YLuSi2O7 in C2/m
functional: mBJ
electron band mass: 2.15 m_e

Ge2Bi2S5 in Cm
functional: DFT (LDA)
electron band mass: 0.19 m_e

K2Sb4S7 in C2/c
functional: DFT-r2SCAN
electron band mass: 0.68 m_e

Y6InGaN8 in C2/m
functional: DFT-PBEsol
remark: doubtful
electron band mass: 0.31 m_e